Calculated properties

Compound  Space group  Case  Functional  Result
NaSbTe₂  R3̄m  -  DFT-PBEsol  transverse wave speed cT in a polycrystalline solid 1.808 km s⁻¹; θD from elastic constants 190.7 K
Hf₃Ta₂S₆Se₄  P3m1  +1.2% isotropic strain within the (0001) plane  DFT-r2SCAN  computed electronic band gap 0.00 eV